{"compound": "YSeF", "space_group": "C2/m", "method": "r2SCAN+D3(BJ)", "mean distance from the Y site to its first shell of neighbours [Å]": 2.308}